{"formula": "ordered Ga₀.₇₅Al₀.₂₅P", "sg": "P-43m", "case": "substitutional Ti impurity at the Al site, an ordered alloy", "xc": "r2SCAN", "nearest-neighbour distance d_NN of Ti (neighbour: P), charge 0 [Å]": 2.43, "distance of the Ti atom from the lattice site, charge 0 [Å]": 0.01, "nearest-neighbour distance d_NN of Ti (neighbour: P), charge -1 [Å]": 2.44, "distance of the Ti atom from the lattice site, charge -1 [Å]": 0.00}